Calculated properties

Formula & Space group & System & Method & Remark & Result \\
\hline
HiPr-amd adsorbed on Ni-terminated δ-Ni2Si(100) (axes b < a < c) & - & HiPr-amd: N,N'-diisopropylacetamidine & rev-vdW-DF2 & - & minimum adsorbate–surface N–Ni distance 2.00 Å; length of the longest C-C bond within the adsorbed species 1.53 Å; longest C-N bond length in the adsorbate 1.52 Å \\
aqueous cleavage of the Si-O bond of Si(OSi(OH)3)2F-OSi(OH)3 (a cluster model of SiO2) by HF & - & 3 further explicit waters, etchant at 1 mol/L, associative path & r2SCAN-D4/SMD//B3LYP-D4 & this method missed its lab check & largest free energy barrier at 25 °C measured from the reactants or any preceding minimum 47.2 kJ mol⁻¹; log10 of the pseudo-first-order Eyring rate constant per bond in s⁻¹ at 25 °C and 1 mol/L etchant 4.5 \\
otherwise H-terminated Si(001)-(2×1) & - & reaction GeH3Cl(g) → GeH3* + Cl* (dissociative adsorption) at the two atoms of one dimer (bare Si and bare Si), 2.36 nm² cell & r2SCAN+rVV10 & so low a frequency is only rough & saddle-point imaginary-mode frequency (lower bound) 152 cm^-1 \\
F at an interstitial site in amorphous In-Zn oxide (In:Zn = 1:5 at. ratio) & - & at a site where it rests at charge -1 as a fluoride ion, with F bonded to Zn at 2.10 Å, In at 2.21 Å, In at 2.28 Å, Fermi level at the conduction band minimum, against ½F2 & HISS & a learned potential made the glass; not checked against measurements; one site in one model & formation energy in charge state -1 -4.07 eV \\
In-Ga-Zn oxide (amorphous, 1:2:1 metal atomic ratio) & - & Zn atom (neighbours O at 1.98, 1.99, 2.16, 2.22 and 2.34 Å; nearest metal Ga at 3.22 Å; 2.44 Å from the defect) at interstitial H (charge +1; as a hydroxyl; nearest metals Ga at 2.4 Å, Ga at 2.4 Å, Zn at 2.4 Å, Ga at 2.7 Å and Zn at 2.9 Å) & HSE06 on r2SCAN geometries & such values missed their lab check; a learned potential made the glass & ⁶⁷Zn C_Q 20.1 MHz; quadrupolar asymmetry 0.33 \\
clean Ru(0001) surface & - & band of the umbrella of CH3 bonded to N (mixed with the antisymmetric deformation of CH3 bonded to N; 7 modes per cell) at the reacting site after the step Hf(NMe2)4 → Hf(NMe2)3* + NMe2*, 1.0 nm² cell & r2SCAN+rVV10 & the product may have lower forms & band composition (share of the assigned motion) 78 % \\
gaseous RhOCl2 & - & name: dichlorooxorhodium & PBE0-D3(BJ)//ωB97X-D3(BJ) & not checked against measurements & vertical ionization energy 10.42 eV; vertical electron affinity (VEA) 2.81 eV; adiabatic electron affinity 3.40 eV; vertical detachment energy (VDE) of the anion 4.08 eV \\
the gas-phase reaction SiMe3(NMe2) + HF → SiMe2F(NMe2) + CH4 & - & - & ωB97M-V//PBE0-D3(BJ) & - & reaction enthalpy at 298 K -163.1 kJ mol⁻¹; reaction Gibbs free energy at 298 K and 1 bar -162 kJ mol⁻¹; reaction Gibbs free energy at 500 K and 1 bar -160 kJ mol⁻¹; reaction Gibbs free energy at 700 K and 1 bar -158 kJ mol⁻¹ \\
surface-bound AlH₂Cl on aluminum-terminated Al₃Ta(110) & - & - & RPBE//rev-vdW-DF2 & the same calculation in rev-vdW-DF2 missed its lab check & adsorption energy E_ads (negative = bound) -1.64 eV; E_form (ref. Al(s), HCl(g), H₂(g)) -1.84 eV \\
gaseous Sn(GeH3)Cl3 & - & name: trichloro(germyl)tin & ωB97M-V without VV10//ωB97X-D3(BJ) & not checked against measurements & orientationally averaged static electronic polarizability 17.3 Å3 \\
α-quartz silicon(IV) oxide & - & osmium-on-silicon substitution, net spin 0 μB at charge 0 and 1 μB at charge -1, in a metastable form at charge -1 & HISS & the spin is unsure; a lower electronic state was found; the carrier changes its orbital on the way; a real capture probably passes through an excited state; from an extrapolated curve; such barriers missed their lab check, and real ones can be far lower & classical electron-capture energy barrier from the crossing of the configuration-coordinate curves, initial charge 0 0.16 eV; height of the crossing point above the initial-state minimum in the configuration coordinate diagram, hole capture at q = -1 2.42 eV \\
bare (10-10) face of AlN & - & surface Al atom (bonded to 3 N, and to O of the adsorbate; 0.1 Å above the adsorbate-free surface's top heavy atom) beside reacted MeOH (split into CH3O (on Al) and H (on N)), coverage 1.08 per nm² & r2SCAN+rVV10 & other products may be lower & shortest Al–N bond length 1.89 Å; maximum Al–N bond length 1.92 Å; Al–O(ads) bond length 1.71 Å \\
vacuum-separated HfO₂ (010) slab containing 6 cation planes and constructed from the non-centrosymmetric orthorhombic structure (space group Pca2_1) & - & polar axis c, at -1.5% biaxial strain, bare & r2SCAN+rVV10 & not checked against measurements & cation-plane spacing d(1–2), numbered from the outermost plane, mean of top and bottom 2.603 Å; cation-plane spacing d(2–3), numbered from the outermost plane, mean of top and bottom 2.703 Å; cation-plane spacing d(3–4), numbered from the outermost plane, mean of top and bottom 2.362 Å \\
Lu-site vacancy at the Lu/Si-terminated surface of the CrB-type LuSi(001) slab & - & ideal cut & PBEsol & not checked against measurements; this ideal face wouldn't be stable in equilibrium & E_f,eff (300 °C, stoichiometric bulk reference) 1.06 eV \\
Σ3(77-8)/(-1-14)[1-10] asymmetric tilt GB in bcc Ta & - & - & PBEsol + spin-orbit coupling + Landauer transport & the same calculation in r2SCAN missed its lab check & resistance-area product 0.445 fΩ m²; average electron reflection coefficient, incident from the (77-8) grain 43.6 %; average electron reflection coefficient, incident from the (-1-14) grain 44.7 %; conductance per area from the Landauer formula 0.9914 ×10¹⁵ S/m² \\
phosphosilicate glass with one P to eight Si (modelled as Si32P4O74) & - & one triplet O2 molecule, at one cell's bottleneck, in a ring of 6 Si, 1 P and 7 O atoms, centred 1.99 Å from the nearest atom of the undisturbed glass, closest contact O to O 2.48 Å & r2SCAN+rVV10 & the glass is a bond-switching model; the search can miss sites where the gas takes an electron or reacts & hop distance over the barrier 5.8 Å; maximum displacement of any glass atom between the initial and final states of the hop 0.2 Å; ΔE‡ for that one hop from the shallower to the deeper site (coarser settings) 0.85 eV; ETS − E(deeper site) for that single hop at coarser settings 1.06 eV \\
a free-standing (011) film of 8 cation layers cut from polar orthorhombic (Pca21) Hf0.5Zr0.5O2 & - & polar axis c, Hf and Zr in alternate planes, with 1 HF taken up on each face per 37 Å² cell & r2SCAN+rVV10 & not checked against measurements; includes the effect of the field from its faces' net charge; it may have no barrier to the lower form; rough, as the bare film leaves this phase; only metastable & binding energy per adsorbed HF relative to the pristine film (negative for favorable binding) -1.810 eV \\
β-Si3N4 & P63/m & Au on Si's site, with the pure elements as reservoirs & rev-vdW-DF2 with HSE06 band edges & not converged with the cell's size; not checked against measurements & formation energy (EF = Eg/2) 8.65 eV; defect charge state q (EF at midgap) -2 e \\
wurtzite GaN & P63mc & vacancy of Ga, net spin 0 μB at charge +1 and 1 μB at charge 0, in a metastable form at charge 0 & r2SCAN & the spin is unsure; may be a broken-symmetry spin state; such values missed their lab check & relaxation energy in charge state +1, from the equilibrium geometry of charge state 0 0.37 eV; mean number of phonons emitted (Huang–Rhys factor) on relaxing in charge state +1 from the charge 0 geometry 8.9; effective harmonic phonon energy of the q = +1 potential energy curve in the +1/0 configuration coordinate diagram 31 meV; relaxation energy in charge state 0, from the equilibrium geometry of charge state +1 0.34 eV; mean number of phonons emitted (Huang–Rhys factor) on relaxing in charge state 0 from the charge +1 geometry 8.4; effective harmonic phonon energy of the q = 0 potential energy curve in the +1/0 configuration coordinate diagram 29 meV \\
SiH₂Cl₂ adsorbed at the bare (110) facet of InP & - & coverage 0.68 per nm², reacted: split into SiH2Cl (on P) and Cl (on In), 1 Si-Cl bond opened & r2SCAN+rVV10 & this method missed its lab check; other products may be lower & E_ads for reactive adsorption from the gas phase (negative if exothermic) -1.34 eV \\
cleavage of the Si–O bond by aqueous NH₂O⁻ in the Si(OSiH₃)(OH)₂-OSiH₃ cluster model of SiO₂ & - & 3 further explicit waters, etchant at 1 mol/L, associative path & PBE0-D3(BJ)/SMD//B3LYP-D4 & this method missed its lab check & Gibbs energy change ΔG for forming the prereaction complex from the separated reactants at 25 °C -30.0 kJ mol⁻¹; ΔG‡(TS1) vs. separated reactants (Si–O formation, 25 °C) 25.4 kJ mol⁻¹; ΔG(separated reactants → intermediate adduct) at 25 °C 3.1 kJ mol⁻¹; ΔG‡(TS2) with respect to the separated reactants for Si–O bond scission at 25 °C 36.2 kJ mol⁻¹; Gibbs free energy of the product complex relative to the separated reactants at 25 °C -14.0 kJ mol⁻¹ \\
Sn-substituted Pca2₁ ZrO₂, 3.12% of cation sites & - & stress-free, one quasi-random Zr31SnO64 cell, single domain, axis 1 the long one and 3 along the polarization as counted from fluorite & r2SCAN+rVV10 & not checked against measurements & d33 -3.0 pm/V; d31 -3.6 pm/V; d32 -3.0 pm/V; d15 -3.6 pm/V; d24 7.7 pm/V; film piezoelectric modulus d33,f under substrate clamping, along c -4.95 pm/V \\
Sn substituting for Si at the (112)[1-10] symmetric tilt grain boundary in C11b MoSi2 & - & 1.22 solute atoms per nm² & PBEsol & not checked against measurements & segregation energy from the same sort of site in bulk MoSi₂ (negative if bound) at the most stable site -0.92 eV \\
parallel-stacked bilayer MoS₂ along the AbA BcB → AbA CaC sliding path & - & under a vertical pressure of 2 GPa, sites lettered from the bottom, anions in capitals & rev-vdW-DF2 & the same calculation in r2SCAN+rVV10 missed its lab check; sensitive to the choice of valence shells & shear domain-wall width w from the Frenkel-Kontorova (FK) model 2.90 nm \\